Simulation summary

According to PBE0-D3(BJ)//ωB97X-D3(BJ), gaseous BHFCl (name: chlorofluoroborane) has a vertical ionization energy of 12.23 eV and an adiabatic ionization energy of 11.76 eV.

At the r²SCAN with half a core hole level, an O atom (neighbours Zn at 1.96 Å (which has 4 O), Zn at 2.02 Å (4 O), Zn at 2.03 Å (4 O), In at 2.13 Å (5 O)) in amorphous InZnO_x (In/Zn = 1/3) (melt-quench model no. 1, without defects, 1 eV smearing, energy calibration from the experimental ZnO peak position) (remark: such values missed their lab check; a learned potential made the glass) shows an onset of the O K-edge absorption (where the cross-section reaches 0.25 Mb) of 531.41 eV, a centroid of the O K-edge absorption (over 528 to 548 eV) of 538.86 eV, a peak energy of the O K-edge absorption (1st of 3 peaks) of 533.9 eV, a peak energy of the O K-edge absorption (2nd of 3 peaks) of 535.8 eV and a peak energy of the O K-edge absorption (3rd of 3 peaks) of 545.5 eV.

According to DFT (PBEsol), the Σ9 (114)[1-10] symmetric tilt grain boundary in bcc W (tension ⊥ GB, T = 0 K, fixed lateral cell, 34-site bicrystal, min. width 4.5 Å, GB–GB distance 13 Å, E<sub>cut</sub> 450 eV, ε vs. clean bicrystal length, tension > 0) has a normal stress (at 0% strain) of 0.2 GPa, a normal stress (at 3% strain) of 12.0 GPa, a normal stress (at 6% strain) of 21.7 GPa, a normal stress (at 9% strain) of 29.3 GPa, a normal stress (at 12% strain) of 34.3 GPa and a normal stress (at 13.5% strain) of 35.6 GPa.

At the rev-vdW-DF2 on r²SCAN+rVV10 geometries level, one triplet O2 molecule in OSG (SiCOH) with a Si-CH<sub>2</sub>-Si to Si-O-Si ratio of 1:3 (Si<sub>32</sub>C<sub>16</sub>O<sub>48</sub>H<sub>32</sub> cell) (most stable location in one simulation box, center-to-nearest-atom distance in undisturbed glass: 2.69 Å, shortest contact: O···H 2.76 Å) (remark: not checked against measurements; the glass is a bond-switching model; the search can miss sites where the gas takes an electron or reacts) shows a solution energy (from the free gas, negative if bound) of -0.22 eV.

According to DFT (PBEsol), rutile TiO<sub>2</sub> with 2 Ti replaced by Al and 1 oxygen vacancy in a supercell of 8 formula units (film orientation: (101), biaxial strain: -2%, configuration: lowest-energy found, space group: P1, axes: ideal rutile, single domain, T: 0 K, strain fixed) (remark: the same calculation in r2SCAN+rVV10 missed its lab check; undoped rutile TiO2 comes out much too soft) has a mean static permittivity of 43.6, a static permittivity normal to the film of 64.2, a static permittivity along a of 31.8, a static permittivity along b of 30.7 and a static permittivity along c of 68.2.

At the HISS level, O interstitial in amorphous In-Ga-Zn-O (In:Ga:Zn = 1:1:4) (average over sites) (remark: a learned potential made the glass; not checked against measurements, and a related check on crystals missed) shows a transition level below conduction band (0/-2) of 1.44 eV and a transition level above valence band (0/-2) of 1.83 eV.

At the r²SCAN+rVV10 level, a rearranged form of amorphous Si3N4 with F and NH, after replacing 5.2 N per nm² by 3 F each (simulation cell with a 1.16 nm² cross-section parallel to the surface) (remark: a rebuilt layer, which a real surface needn't reach; one patch of a glass that a learned potential made) shows a mean Bader charge before the modification (lifted surface Si bonded to 2 F of the added atoms) of 3.23 e, a mean Bader charge after the modification (lifted surface Si bonded to 2 F of the added atoms) of 3.34 e, a mean length of the intact back bonds to N before the modification (lifted surface Si bonded to 2 F of the added atoms) of 1.754 Å and a mean length of the intact back bonds to N after the modification (lifted surface Si bonded to 2 F of the added atoms) of 1.713 Å.

At the rev-vdW-DF2//r²SCAN+rVV10 level, ZrCp(NMe2)3 adsorbed on amorphous InGaZnO4 with 6.9 OH per nm² (coverage 0.86 per nm², reacted: ZrC11H24N3 (with H from the surface, on Ga and O)) (remark: not checked against measurements; one small patch, and a learned potential made the glass; the surface is metastable, as it has a lower form; other products may be lower) shows a reactive adsorption energy from the gas (negative if exothermic) of -2.16 eV.

According to rev-vdW-DF2, CH<sub>2</sub>CH on Si-terminated NiSi<sub>2</sub>(111) has a shortest bond from adsorbate C to surface Si of 1.87 Å, a longest C-H bond length within the adsorbate of 1.10 Å and a C-C bond length within the adsorbate of 1.34 Å.

At the DFT (r2SCAN) level, a Zn atom (bonded to 4 O; 3.63 Å from the defect) at an O vacancy holding two H (charge 0; as two H on metals; the missing O was bonded to 3 In and 1 Ga; nearest metals Ga at 1.9 Å, In at 2.3 Å, In at 2.3 Å, In at 2.4 Å and In at 3.5 Å) in amorphous indium gallium zinc oxide with an atomic ratio of In:Ga:Zn = 5:1:3 (remark: such values missed their lab check; a learned potential made the glass) shows a quadrupole coupling C_Q of ⁶⁷Zn of 31.0 MHz and a field-gradient asymmetry η of 0.55.

At the PBE0-D3(BJ) level, gaseous Pt(PMe3)4 shows a Pt-P distance (centre to ligand) of 2.271 Å, an intrinsic atomic orbital charge on the central Pt of 0.10 e and a Bader charge on the central Pt of -0.64 e.

According to ωB97M-V//ωB97X-D3(BJ), gaseous OsMe2⁺ (cation of: dimethylosmium) has a ground-state spin multiplicity of 4.

According to rev-vdW-DF2//r²SCAN+rVV10, the reaction O-H* + HfI4 → O-HfI3* + HI at a full inhibitor layer of butanethiol (bound by BuSH + OH* → C4H9S* + H2O; 3.3 per nm²), less one molecule per cell, on amorphous HfO<sub>2</sub> surface bearing 6.7 OH groups per nm² (cell footprint 1.19 nm²) (remark: not checked against measurements; one patch of a glass that a learned potential made) has a reaction energy (from the separated reactants to the adsorbed products) of -0.81 eV.

According to transition-state theory on r²SCAN+rVV10, the reaction O-H* + O-Ru(C5H5)* → (O)2Ru* + CpH (later ligand exchange; following O-H* + RuCp2 → O-Ru(C5H5)* + CpH; the grafted Ru is bonded to one O and one OH of the surface) on amorphous SiO<sub>2</sub> with 4.1 OH groups per square nanometer (cell cross-section 1.45 nm² parallel to the surface) (remark: this method missed its lab check on barriers; a spin crossing wasn't calculated; may be largely strain; one patch of a glass that a learned potential made; the products lie above the transition state) has a log10 of the rate constant of crossing the barrier in s⁻¹ (100 °C) of 0.3, a log10 of the rate constant of crossing the barrier in s⁻¹ (200 °C) of 2.9, a log10 of the rate constant of crossing the barrier in s⁻¹ (300 °C) of 4.7 and a log10 of the rate constant of crossing the barrier in s⁻¹ (400 °C) of 5.9.

According to r²SCAN+rVV10, the band of the rock of CH3 bonded to Al (the highest in wavenumber of 3 such; one mode per cell) at the reacting site after the step Si-H* + AlMe3 → Si-AlMe2* + CH4 on Si(100)-(2×1):H with one H bonded to each Si of every dimer (cell covering 1.2 square nanometres) (remark: not checked against measurements; this method's intensities are noisy on Si and Ge, and weak ones by twofold or more; the product may have lower forms) has an infrared intensity (per cell, field normal to the surface) of 73 km/mol.

According to DFT (r2SCAN), an O atom (bonded to 2 In and 2 Zn; 3.47 Å from the defect) at interstitial H (charge -1; as H on metal; nearest metals In at 1.9 Å, In at 1.9 Å, In at 3.1 Å, Zn at 3.1 Å and Zn at 3.2 Å) in amorphous In-Zn oxide (In:Zn = 1:2) (remark: not checked against measurements; a learned potential made the glass; usually not the lowest form at this charge; without the cell's charged background, about 0.2 eV higher per unit of positive charge; with the core hole its sign may differ) has an initial-state O 1s binding-energy shift (relative to its element's mean in the defect-free film) of 0.27 eV and an initial-state O 1s binding-energy shift (relative to the same atom without the defect) of 0.13 eV.

According to RPBE on rescaled r²SCAN geometries, a free-standing 0.66 nm thick (112) film of NbP (I41md) (6 atomic layers, unlike faces with the top one Nb-terminated) (remark: not checked against measurements) has an excess energy over the bulk crystal (0 K) of 0.585 eV/atom and an excess energy per nominal surface area (0 K) of 1.90 J/m².

At the transition-state theory on rev-vdW-DF2//r²SCAN+rVV10 (no better than guessing on published processes) level, the initial uptake of pentakis(dimethylamido)tantalum after the inhibitor acetic acid (100 Pa; a layer with a one-molecule gap in each cell wherever it stays, which leaves SiOCH with none) on bare Cu(111) versus methylated amorphous SiO2 (a model of SiOCH), with 2.8 Si-CH3 and 1.4 OH per nm² (precursor at 10 Pa) (remark: this method missed its lab check on sticking probabilities; first steps on ideal surfaces, not a film's selectivity; one patch of a glass that a learned potential made; the slab may have a lower form; this approach missed its lab check on selectivity; uptake on Cu(111) is rough) shows a log10 of the uptake rate on Cu(111) over that on SiOCH (350 °C) of -2.2.

At the RPBE on rescaled rev-vdW-DF2 geometries level, a substitutional bromine impurity on a host site 4.0 Å below the stepped (321) face of molybdenum (remark: the same calculation in rev-vdW-DF2 missed its lab check on pure metals) shows a substitution energy (Br taken from gaseous HBr minus ½ H2, Mo returned to solid Mo) of 4.24 eV.

According to r²SCAN on r²SCAN+rVV10 geometries, a surface Ru atom (bonded to 9 Ru, and to Hf of the adsorbate; level with the adsorbate-free surface's top heavy atom) beside intact adsorbed HfCl4 on bare (0001)-oriented ruthenium surface (surface concentration Γ = 0.99 nm⁻²) has a Bader charge of Ru (ground state) of -0.40 e and a Bader charge of Ru (with the core hole, counting its charge) of -0.65 e.

According to transition-state theory on HSE06-D3(BJ)//r²SCAN+rVV10, the reaction O-H* + MoOF4 → O-MoOF3* + HF at a full inhibitor layer of acetic acid (bound by AcOH + OH* → C2H3O2* + H2O; 5.4 per nm²), less one molecule per cell, on amorphous Al<sub>2</sub>O<sub>3</sub> surface bearing 7.2 OH groups per nm² (lateral cell area 1.11 nm², under 10 Pa of gas) (remark: not checked against measurements; one patch of a glass that a learned potential made; the reference layer relaxed to a lower form; the slab has a lower form; with estimated vibrations) has a Arrhenius activation energy of the reaction from the adsorbed state (400 °C) of 1.74 eV, a log10 of the rate constant of the reaction from the adsorbed state in s⁻¹ (400 °C) of 0.2, a log10 of the reverse rate constant in s⁻¹ (400 °C) of 8.5 and a log10 of the reaction probability per collision (400 °C) of -10.2.

According to r²SCAN ΔSCF on r²SCAN+rVV10 geometries, a surface Ti atom (bonded to H and 5 N; 0.1 Å below the adsorbate-free surface's top heavy atom; one of 2 alike) beside intact adsorbed SiH4 on bare TiN(100) (coverage 0.86 per nm²) (remark: its lab check passed, but had no case like this) has a core-level Ti 2p3/2 binding-energy shift (relative to the substrate's own line) of 0.10 eV, an initial-state part of the Ti 2p3/2 shift (relative to the substrate's own line) of 0.17 eV and a final-state (screening) part of the Ti 2p3/2 shift (relative to the substrate's own line) of -0.07 eV.

According to BEEF-vdW on rescaled rev-vdW-DF2 geometries, B-substituted hexagonal MoSi<sub>2</sub>(10-11) (one Mo site, 1.2 Å below the Si-terminated surface) (B moves off-site on relaxation) (remark: the same calculation in rev-vdW-DF2 missed its lab check on pure metals; a host atom moved far off its site; metastable, as the impurity lies lower away from the site; reference state: metastable, as the impurity lies lower away from the site) has a segregation energy (from the like site 4.6 Å deep, negative if this site is favored) of -1.81 eV.

At the r²SCAN+rVV10 level, BaSnO<sub>3</sub> with the perovskite structure ((001) film at 0% biaxial strain, space group Pm-3m) (remark: not checked against measurements) shows a mean bond length of Ba of 2.914 Å, a shortest bond of Ba of 2.914 Å, an effective coordination number of Ba of 12.0, a largest displacement of Ba from its ideal site of 0.00 Å, a mean bond length of Sn of 2.060 Å and a shortest bond of Sn of 2.060 Å.